[r2SCAN] La7Zr5Os3O28 (R-3m): shear modulus G = 84 GPa, Young's modulus = 213 GPa
[r2SCAN] ordered In0.25Ga0.75N (#26): shear modulus G = 94 GPa, Young's modulus = 241 GPa
[r2SCAN] Ca3SeF4 (R-3m): shear modulus G = 41 GPa, Young's modulus = 103 GPa
[r2SCAN] TiTcO4 (I41md): shear modulus G = 101 GPa, Young's modulus = 266 GPa